DFT results

one Mo adatom on strained Ir(111) (ε_xx = ε_yy = +3%)
functional: RPBE
remark: the same calculation in r2SCAN+rVV10 missed its lab check on metal adatoms
adsorption energy from the free atom (negative if bound): -5.115 eV

cobalt monosilicide (P2₁3), randomly distributed substitutional Si on Co sites, 6.2 per 100 lattice sites, or 12% of the Co sites
functional: PBEsol
remark: not fully relaxed
root-mean-square displacement of the atoms from their lattice sites: 0.19 Å
largest principal strain against the perfect crystal at equal volume (in any cell, uncertain by up to 2 points): 1.9 %

TMA precursor adsorbed on bare GaP(110), coverage 0.80 per nm², intact
functional: r2SCAN+rVV10
remark: this method missed its lab check
adsorption energy (against half a free Al2Me6 molecule): -0.86 eV

wolfram (Im3̄m), (4 3 1̄) face, unreconstructed, vicinal to (110)
functional: PBEsol
remark: not checked against measurements
surface energy: 3.82 J/m²

gas-phase dissociative ionization e⁻ + CoCp(CO)(PH3) → Co(CO)(PH3)⁺ + Cp + 2 e⁻
functional: PBE0-D3(BJ)//ωB97X-D3(BJ)
remark: not checked against measurements
thermochemical threshold energy at 0 K: 9.25 eV

magnesium-doped wurtzite ZnO (33.3% of cation sites), (0001) film at -3% biaxial strain, one quasi-random Zn32Mg16O48 cell
functional: r2SCAN+rVV10
remark: not checked against measurements
electromechanical coupling kt²: 5.7 %

HCl adsorbed at the Ni-terminated (100) face of δ-Ni₂Si, with axes b < a < c
functional: detailed balance with unit sticking on optB88-vdW//rev-vdW-DF2
remark: the same calculation in rev-vdW-DF2 missed its lab check on binding energies; some starts fell apart, so it may be short-lived
log10 of the desorption rate constant in s⁻¹ (200 °C): 9.5
log10 of the desorption rate constant in s⁻¹ (300 °C): 10.2
log10 of the desorption rate constant in s⁻¹ (400 °C): 10.7

reaction Rh(EtCp)(CO)2* → Rh(EtCp)(CO)* + CO* on Rh(111)
functional: harmonic transition-state theory on RPBE//rev-vdW-DF2
remark: it probably has a faster way to split
log10 of the forward rate constant in s⁻¹ (200 °C): 11.9
log10 of the forward rate constant in s⁻¹ (300 °C): 12.1
log10 of the forward rate constant in s⁻¹ (400 °C): 12.2
log10 of the backward rate constant in s⁻¹ (300 °C, per site at unit coverages): 7.0
log10 of the reaction probability per collision from the gas (300 °C): 0.0

near-interface O vacancy in SiO₂/Si(111), 1.0 Å into the amorphous SiO2 from interface 2, at a site bonded to 2 Si
functional: r²SCAN
remark: one site in one model; not converged with the cell's size; the same calculation in HSE06 missed its lab check
effective correlation energy U (charge +1): -2.10 eV

the reaction OH* → H* + O* on Si-terminated tetragonal MoSi2(112) precovered with 14.5 O per nm², 1.24 nm² cell
functional: RPBE//rev-vdW-DF2
remark: the surface itself rearranges; the layer has a lower arrangement that the search missed; counts from the reactant's rearranged layer; the top may be too high, as its layer is in a higher form than the reactant's; may include a further rebuilding of the surface
reverse activation barrier from the separately adsorbed products: 1.70 eV

copper at the (101̄2)[12̄10] symmetric tilt grain boundary in hcp ruthenium, substituting on the most open Ru site, one solute atom per 0.69 nm²
functional: r²SCAN
remark: this method missed its lab check
segregation energy from a substitutional site in bulk Ru (negative if bound): -0.13 eV

the aqueous conversion of [In(C6H5N3)(H2O)5]³⁺ (octahedral, singlet, ligand bound by 1 ring N, protonated at ring N) to [In(C6H5N3)(H2O)6]³⁺ (pentagonal bipyramidal, singlet, ligand bound by 1 ring N, protonated at ring N), balanced by liquid water; ligand, in any protonation state: benzotriazole
functional: ωB97M-V/SMD//B3LYP-D4 with no outer waters
remark: not checked against measurements
standard Gibbs energy change at 25 °C: 17.1 kJ/mol